Simulation summary

The etch step I(g) → I (on its neighbour Ge), with the surface's Ge-Ge (the named bond) parted, and Ge-H formed (the first reaction of I• near the Ge-Ge dimer bond of (*Ge)2(*GeH)GeI) on dimer-reconstructed Ge(100)-(2×1) surface with each dimer atom capped by one H (1.28 nm² cell) was studied in r²SCAN+rVV10 (remark: its electronic state is in doubt), where its d(Ge–I) of the new bond in the product equals 2.55 angstrom.